Computed values

monoclinic Nb2Zr4C3N3 (C2/m), neutral carbon-on-nitrogen antisite defect (CN) (site 1 of 2), 36-atom cell, chemical potentials of the pure elements by HSE06 hybrid DFT (remark: doubtful: it includes the strain energy of another functional's geometry) → E_form 1.68 eV
tetragonal AlYO2S (P4mm), neutral oxygen vacancy defect (VO), 40-atom host supercell by DFT (PBEsol) → theoretical largest E_g near the Fermi energy 1.674 eV, theoretical ε(lowest unoccupied) − ε(highest occupied) 1.674 eV
tetragonal OsTa3 (P4/mmm) by LAK → electronic density of states near the Fermi level (within about 0.4 eV) 0.406 states/eV per atom
hexagonal Zr2S (P6_3/mmc), neutral zirconium vacancy defect (VZr), 24-atom host supercell, S-rich regime by HSE06 hybrid DFT (remark: doubtful: it includes the strain energy of another functional's geometry) → E_form 1.53 eV
monoclinic Ni3Sb2As2 (P2_1/c) by r2SCAN meta-GGA → average volume per atom 17.1 Å^3/atom
monoclinic TaOCl2Br (C2/m), selenium dopant on a chlorine site (SeCl) (2-fold site), substitution level 1/12 by optPBE-vdW → substitution energy E_sub 2.50 eV
orthorhombic Ca2GeAs2 (Cmc2_1) by MACE-MPA-0 (machine-learned potential) → average volume per atom 24.7 Å^3/atom
Ti5TaN6 (C2/m), (010) surface, 4.5 Å film by SevenNet-l3i5 (machine-learned potential) → E_surf 2.80 J/m2
orthorhombic Sc4P3S (Cmmm) by r2SCAN meta-GGA → Debye temperature derived from elastic moduli 580.3 K
tetragonal AgSc4Mg(110) surface (P4/mmm), 9.2 Å thick film by r2SCAN meta-GGA → theoretical electronic band gap 0.00 eV
tetragonal NbK2RbO4(100) surface (I-42m), 11.8 Å thick film by HSE06 hybrid DFT → EA 1.52 eV
Hf4CoAg (P4/mmm), (110) surface, 4.5 Å film by HSE06 hybrid DFT → electronic density of states near the Fermi level (within about 0.2 eV) 0.546 states/eV per atom, degree of spin polarisation around E_F 29.04 %, highest spin magnetic moment among all atomic sites 1.548 μ_B
Ni2PtAgCu4 (Pmm2) by r2SCAN meta-GGA → average volume per atom 12.4 Å^3/atom
tetragonal Co4WTi5 (P4/mmm) by DFT (PBEsol) → formation energy from the elements -0.32 eV atom⁻¹
monoclinic ZrHf4S8Te2 (C2/m), two-dimensional (2D) nanosheet, layer number N = 1 by vdW-DF2 (remark: doubtful: it includes the strain energy of another functional's geometry) → formation energy from the elements -1.53 eV atom⁻¹
tetragonal ZnRh9W2 (P4/mmm) by SOGGA → electronic density of states near the Fermi level (within about 0.4 eV) 0.779 states/eV per atom
triclinic Ru4SbAs3S4 (P1) by PET-OMAD-S (machine-learned potential) → polycrystalline shear modulus in the Voigt-Reuss-Hill approximation 94.36 GPa, Young's modulus (Voigt–Reuss–Hill average) 234.0 GPa, highest Γ-point phonon frequency of the simulation cell 420.8 1/cm, RuAsS–RuSbS mixing energy (P21 endmembers as reference) 28.00 meV/atom, Hill-averaged Poisson ratio 0.240, isotropic aggregate V_P 6.118 km s⁻¹
Sc2Mn2CSi2 (I4/mmm), neutral Sc interstitial, 35-atom cell by r2SCAN meta-GGA (remark: doubtful) → electronic density of states near the Fermi level (within about 0.4 eV) 0.631 states/eV per atom, total magnetic moment per cell 9.984 μ_B, highest spin magnetic moment among all atomic sites 1.156 μ_B
tetragonal Sn2Ru (I4/mcm) by HSE06 hybrid DFT → electronic density of states near the Fermi level (within about 0.4 eV) 0.469 states/eV per atom
rhombohedral PbSr4O6 (R-3c) by optPBE-vdW → average electron effective mass 0.39 m₀
cubic SnNbK2O6 (Fm-3m), gallium dopant on a tin site (GaSn), substitution level 1/4 by HSE06 hybrid DFT → substitution energy E_sub 2.43 eV
tetragonal ordered Cd0.5Zn0.5O (P-4m2), neutral cadmium-on-zinc antisite defect (CdZn), 32-atom cell, chemical potentials of the pure elements by DFT (PBEsol) → E_form 1.03 eV
monoclinic MoW3Ta3 (Cm), neutral tantalum vacancy defect (VTa) (site 1 of 3), 28-atom host supercell by r2SCAN meta-GGA → max. displacement of host atoms 0.110 Å
monoclinic Ga3AlIn2Te5Se (Cm) by DFT-LDA (remark: doubtful: it includes the strain energy of another functional's geometry) → formation energy from the elements -0.34 eV atom⁻¹